crystal & symmetry & case & theory & hole eff. mass (directional harmonic avg.) [m0] \\
\hline
BeCd3S2Se2 & P3m1 & ε_biax = +1% in the (11-20) plane, all other strains zero & GGA-PBE & 0.377 \\